Calculated properties

- NiAu3 [I4/mmm]: DFT (LDA) mean density of states in a window of roughly ±0.4 eV centred on EF 0.771 states/eV per atom
- Ti4NiCu [P4/mmm], Zn replacing Ni (Zn_Ni), 1 in every 4 substituted: DFT (PBEsol) mean density of states in a window of roughly ±0.4 eV centred on EF 0.787 states/eV per atom
- VCuGa2 [P4/mmm]: WC mean density of states in a window of roughly ±0.4 eV centred on EF 0.442 states/eV per atom
- HfRh2Ga [I4/mmm], neutral Ga vacancy (V_Ga), simulation box of 32 atoms: DFT (r2SCAN) mean density of states in a window of roughly ±0.4 eV centred on EF 0.328 states/eV per atom
- V14MoIr [P4/mmm], neutral vanadium vacancy (Vac_V) (site 2 of 5), simulation box of 32 atoms: DFT (r2SCAN) mean density of states in a window of roughly ±0.4 eV centred on EF 1.216 states/eV per atom
- Ca2Ni3ZnSi4 [C222], Fe substituting for Ni (4-fold site), 1 in 9: hybrid DFT (HSE06) mean density of states in a window of roughly ±0.4 eV centred on EF 0.315 states/eV per atom, spin polarization near the Fermi level 0.53 %, maximum atom-resolved spin moment 3.230 Bohr magnetons
- Sr2MgPd4Sb3 [P-4m2]: DFT (r2SCAN) mean density of states in a window of roughly ±0.4 eV centred on EF 0.407 states/eV per atom
- Ti2TaSi6 [C222], vanadium replacing Ta, 1 in every 4 substituted: r2SCAN+SOC mean density of states in a window of roughly ±0.4 eV centred on EF 0.307 states/eV per atom
- La2Ce4CoSn2 [Amm2]: DFT (PBEsol) mean density of states in a window of roughly ±0.4 eV centred on EF 3.223 states/eV per atom, spin polarization near the Fermi level 33.01 %, highest phonon frequency at q = 0 for the cell used in the calculation 158.5 cm^-1, maximum atom-resolved spin moment 0.582 Bohr magnetons
- HfZr3NbN5 [I4mm], neutral Nb-on-Hf antisite, 50-atom cell: DFT (r2SCAN) (remark: doubtful: the cells may differ in a second way, such as a distortion that only some of them made, so their differences needn't come from the stated change) mean density of states in a window of roughly ±0.4 eV centred on EF 0.320 states/eV per atom
- ordered Hf0.5Zr0.5Ni6Sb [I4/mmm]: TM mean density of states in a window of roughly ±0.4 eV centred on EF 0.555 states/eV per atom
- CaAg5 [F-43m], neutral Ag vacancy (16-fold site), 24-atom cell: DFT (PBEsol) (remark: doubtful: a label or description may not fit the structure that was computed) mean density of states in a window of roughly ±0.4 eV centred on EF 0.366 states/eV per atom
- Fe2Si [P-3m1], Nb substituting for Fe (next to 2 Fe and 6 Si), 1 in 24: DFT (r2SCAN) (remark: doubtful) mean density of states in a window of roughly ±0.4 eV centred on EF 0.570 states/eV per atom, spin polarization near the Fermi level -5.41 %, total magnetic moment per cell 34.9 Bohr magnetons, maximum atom-resolved spin moment 2.796 Bohr magnetons
- Ca2Pt2In [C2/c], Ni replacing Pt (Ni_Pt), Ni doping level: 25%: DFT (PBEsol) mean density of states in a window of roughly ±0.4 eV centred on EF 0.432 states/eV per atom
- In3Se4 [Fd-3m]: DFT (r2SCAN) mean density of states in a window of roughly ±0.4 eV centred on EF 0.322 states/eV per atom
- CaMnFeSi2 [I-4m2], Pt replacing Fe (Pt_Fe), 1 in every 5 substituted: HISS mean density of states in a window of roughly ±0.4 eV centred on EF 0.283 states/eV per atom, spin polarization near the Fermi level 23.04 %, total magnetic moment per cell 28.47 Bohr magnetons, maximum atom-resolved spin moment 3.851 Bohr magnetons
- La3Te4 [I-43d]: hybrid DFT (HSE06) mean density of states in a window of roughly ±0.4 eV centred on EF 0.628 states/eV per atom
- Ba3CrN3 [P63/m], B replacing N (B_N), 1 in every 12 substituted: hybrid DFT (HSE06) mean density of states in a window of roughly ±0.4 eV centred on EF 0.114 states/eV per atom, spin polarization near the Fermi level -3.66 %, total magnetic moment per cell 1.998 Bohr magnetons, maximum atom-resolved spin moment 0.114 Bohr magnetons
- Au2Sb [P63/mmc], Sn replacing Sb (Sn_Sb), 1 in every 8 substituted: hybrid DFT (HSE06) mean density of states in a window of roughly ±0.4 eV centred on EF 0.322 states/eV per atom
- CdO [Fm-3m], Br substituting for O, 1 in 16: MS-PBEl mean density of states in a window of roughly ±0.4 eV centred on EF 0.038 states/eV per atom
- ordered Si0.5Ge0.25Sn0.25 [R-3m], Sb replacing Si (Sb_Si) (next to 3 Ge and 1 Sn), 1 in every 16 substituted: MS-B86bl mean density of states in a window of roughly ±0.4 eV centred on EF 0.164 states/eV per atom
- CaAuAl4Ge2 [R-3m], neutral antisite Ge on the Au sublattice (Ge_Au), simulation box of 32 atoms: DFT (PBEsol) mean density of states in a window of roughly ±0.4 eV centred on EF 0.170 states/eV per atom
- Sr8Pt4Cu12PbAs15 [I-4m2]: hybrid DFT (HSE06) mean density of states in a window of roughly ±0.4 eV centred on EF 0.308 states/eV per atom
- Ba2Mg3Si4 [C2/m]: MS0 mean density of states in a window of roughly ±0.4 eV centred on EF 0.216 states/eV per atom